With DFT (PBEsol), we obtain for CsNa2H2F (Immm) a direction-averaged optical dielectric constant of 2.869 and a direction-averaged n(0) of 1.694.
With r2SCAN meta-GGA, we obtain for Hg5S4Te (I-4m2, no. 119) an E_f of -0.20 eV per atom.
Calculations on V6WMo intermetallic (Amm2, no. 38) with r2SCAN meta-GGA yield a room-temperature resistivity of 23.6 micro-ohm cm.
With r2SCAN meta-GGA, we obtain for Al4PN2Sb (P-4m2) (remark: without LO-TO splitting) a highest-frequency Γ mode without LO–TO splitting of 652 cm-1.
With DFT (PBEsol), we obtain for Ni3AuSn2 intermetallic (P6/mmm, no. 191) (remark: without LO-TO splitting) a highest-frequency Γ mode without LO–TO splitting of 262 cm-1.
With PET-OMAD-S (machine-learned potential), we obtain for Ta2NbRu (P4/mmm) (-2.25% biaxial strain in the (100) plane) a mean atomic volume of 16.0 Å³ per atom.
Calculations on zircon-type HfSiO4 (+2% equibiaxial strain in (110), other strain components zero) with DFT (PBEsol) yield an energy relative to the unstrained structure of 13.97 meV per atom and an average in-plane normal stress (+ tensile, − compressive) of 9.966 GPa.
With DFT-LDA, we obtain for CuPt3 intermetallic (P4/mmm, no. 123) (remark: doubtful) a density of electronic states g(E) within roughly 0.2 eV on either side of the Fermi level of 1.344 states/eV per atom and an average v_F of 3.540 10⁵ m/s.